Computed values

formula  space group  method  polycrystalline transverse sound velocity [km s⁻¹]  elastic Debye temperature θD [K]
monoclinic Ba1 Cu3 O6 Sr2  C2/m, #12  MACE-MPA-0 (machine-learned potential)  3.209  437.7
monoclinic ordered Mo0.25W0.75C  Cm, #8  PET-OMat-S (machine-learned potential)  3.030  443.1